First-principles data

Calculations on gaseous GeMe(OMe)2⁻ (singlet, anion of: dimethoxo(methyl)germanium) with ωB97X-D3(BJ) yield a germanium–carbon distance (centre to ligand) of 2.029 angstrom, a germanium–oxygen distance (centre to ligand) of 1.889 angstrom, a narrowest C–Ge–O angle of 92 °, a largest ∠C–Ge–O of 99 ° and an oxygen–germanium–oxygen angle of 97 °. Calculations on the Ta adatom on the C40 TaSi<sub>2</sub>(10-10) slab terminated by a layer of Si atoms (most stable of the surface-atom displacements tried in the original surface cell) with GGA-PBEsol (remark: the same calculation in r2SCAN missed its lab check on pure metals' adatoms; its lowest form is Ta on Si's site plus Si adatom; a lower path may exist; may not be converged with the cell's size; this form of the face wouldn't be stable in equilibrium) yield a migration barrier along [010] of 1.64 eV, an E<sub>a</sub> of diffusion ∥ [010], formation energy included, stoichiometric crystal at 300 °C of 3.19 eV and a saddle-point energy for hopping along [010], referenced to the unreconstructed defect of 1.14 eV. Calculations on Co adatom (single) on Co(0001), top layer Co_3Zn in composition with transition-state theory on RPBE (remark: not checked against measurements; the added element's arrangement is assumed) yield a rate constant k<sub>hop</sub>(25 °C) per path, easiest direction of 0.23 s⁻¹, a rate constant k<sub>hop</sub>(100 °C) per path, easiest direction of 100 s⁻¹, a rate constant k<sub>hop</sub>(250 °C) per path, easiest direction of 110000 s⁻¹ and a rate constant k<sub>hop</sub>(400 °C) per path, easiest direction of 5.1e+06 s⁻¹. Calculations on the (O<sub>i</sub> + Ti<sub>Zr</sub>) complex in m-zirconium(IV) oxide (charge +2, C1 symmetry, atom: the defect's O, with 2 O, 1 Ti and 1 Zr as neighbours) with r²SCAN yield an Einstein frequency along the stiffest axis (all other atoms fixed) of 644 cm-1, a second-highest vibrational wavenumber from the single-atom partial Hessian (all other atoms frozen) of 513 cm-1 and a lowest principal Einstein frequency of the atom with the rest of the lattice held fixed of 286 cm-1. Calculations on HCHO* → CH<sub>2</sub>* + O* on Co/Si-terminated CoSi(100) with RPBE//rev-vdW-DF2 yield an E<sub>TS</sub> − E<sub>IS</sub>, with the adsorbed reactant as initial state of 0.57 eV and an E<sub>TS</sub> relative to the gas-phase reactant of -0.24 eV. With PBEsol ΔSCF on r2SCAN+rVV10 geometries, we obtain for an N atom (in NH3, which has no bond to the surface; bonded to 3 H; accepting an H bond from O) of reacted NH2 (turned into NH3 (with H from the slab, with no bond to the surface)) on fully oxygen-covered TiN(111), with the O adatoms extending the N sublattice and a third of them carrying H (surface coverage 1.08 nm⁻²) (remark: not checked against measurements; an idealized termination; other products may be lower; a charge-transfer final state, so the main line may lie higher) a nitrogen 1s core-electron binding energy shift (ΔCEBE) from N bonded to 3 H in gaseous NH<sub>3</sub>, after addition of the work function of the surface without adsorbate of -1.32 eV. With ωB97X-D3(BJ), we obtain for gaseous PtCl3 (name: platinum trichloride) a zero-point vibrational energy of 0.097 eV. With LAK ΔSCF on r2SCAN geometries, we obtain for an In atom (neighbours O at 2.06, 2.12, 2.12, 2.26, 2.36 and 2.58 Å; nearest metal Zn at 2.92 Å) in amorphous indium zinc oxide with an atomic In:Zn ratio of 5:1 (sample 1, generated by quenching, no defect introduced) (remark: not checked against measurements; a learned potential made the glass) an In 3d XPS binding energy shift vs. the mean over In atoms in the defect-free film of 0.33 eV. With PBE0-D3(BJ)//ωB97X-D3(BJ), we obtain for gaseous Ir(CO)(N2) (name: carbonyl(dinitrogen)iridium) (remark: not checked against measurements) a vertical IP of 8.34 eV and an adiabatic ionization energy of 8.32 eV. With transition-state theory on r2SCAN+rVV10, we obtain for the reaction CF3C2H4SH → C3H4F3S* + H* (by S-H scission, opening one of the surface's Si-O bonds) on methylated amorphous SiO<sub>2</sub> with 2.8 Si-CH<sub>3</sub>/nm² and 1.4 OH/nm² (model of SiOCH) (A = 1.45 nm², P = 10 Pa) (remark: this method missed its lab check on sticking probabilities; one patch of a glass that a learned potential made; the product can fall back, so it assumes a further step that takes 1 s; the slab may have a lower form; with estimated vibrations) a log₁₀ of the net reaction rate per surface site (s⁻¹) at 150 °C, side reactions ignored of -17.7, a log₁₀ of the net reaction rate per surface site (s⁻¹) at 250 °C, side reactions ignored of -17.1, a log₁₀ of the net reaction rate per surface site (s⁻¹) at 350 °C, side reactions ignored of -16.7 and a log₁₀ of the net reaction rate per surface site (s⁻¹) at 450 °C, side reactions ignored of -16.4. With LAK on r2SCAN geometries, we obtain for an In atom (with a share of the trapped electrons; neighbours O at 2.15, 2.21, 2.21 and 2.56 Å; nearest metal Ga at 2.59 Å; 3.85 Å from the defect) at an O vacancy holding one H (charge -1; as H on metal; the missing O was bonded to 3 Ga; nearest metals Ga at 1.8 Å, Ga at 1.9 Å, Ga at 2.2 Å, Ga at 3.3 Å and Ga at 3.9 Å) in amorphous indium gallium oxide with an atomic In:Ga ratio of 1:5 (remark: such values missed their lab check, which had only other elements; a learned potential made the glass; metals trap two of the electrons, and in HSE06 such forms are almost never as stable as charge +1; the sign means little, as η is near 1) a quadrupole coupling constant C_Q of ¹¹⁵In of 426 MHz and an EFG asymmetry parameter η of 0.96. Calculations on a free-standing (112) film of 6 cation layers cut from anatase (I41/amd) TiO2 (with 1 HF taken up on each face per 29 Å² cell) with r2SCAN+rVV10 (remark: not checked against measurements) yield a bulk-referenced out-of-plane strain between cation planes 1 and 2 (labeled from the surface, two-face average) of -0.8 %, a bulk-referenced out-of-plane strain between cation planes 2 and 3 (labeled from the surface, two-face average) of -0.1 % and a bulk-referenced out-of-plane strain between cation planes 3 and 4 (labeled from the surface, two-face average) of -0.3 %. Calculations on B at the Σ9 (221)[1-10] symmetric tilt grain boundary in fcc Cu (one solute atom per 0.77 nm²) with r²SCAN (remark: not checked against measurements) yield a bulk-to-free-surface segregation energy of an interstitial solute in Cu, solute left as cleaved (negative ⇒ segregation favoured) of -0.66 eV. With detailed balance with unit sticking on optB88-vdW//rev-vdW-DF2, we obtain for Mo((CH3)3CN)2(N(CH3)2)2 adsorbed on Mo(321) (remark: the same calculation in rev-vdW-DF2 missed its lab check on binding energies; some starts fell apart, so it may be short-lived) a log10 of the rate constant for desorption in s⁻¹ at 200 °C of -27.0, a log10 of the rate constant for desorption in s⁻¹ at 300 °C of -18.3 and a log10 of the rate constant for desorption in s⁻¹ at 400 °C of -12.2. Calculations on an In atom (bonded to 6 O; 3.99 Å from the defect) at an O vacancy holding two H (charge 0; as two H on metals; the missing O was bonded to 2 In and 1 Zn; nearest metals In at 2.0 Å, Zn at 2.3 Å, In at 2.4 Å, Ga at 2.8 Å and Ga at 3.4 Å) in amorphous In-Ga-Zn-O (In:Ga:Zn = 3:2:1) with HSE06 on r2SCAN geometries (remark: such values missed their lab check, which had only other elements; a learned potential made the glass) yield a quadrupole coupling constant C_Q of ¹¹⁵In of 286 MHz. With a collision-limit estimate on PBE0-D3(BJ), we obtain for the gas-phase reaction Sb(nPr)Cl2 → SbCl2 + nPr (remark: not checked against measurements) an upper bound on log10(k∞/s⁻¹) at 200 °C of -5.8, an upper bound on log10(k∞/s⁻¹) at 300 °C of -1.3 and an upper bound on log10(k∞/s⁻¹) at 400 °C of 1.8.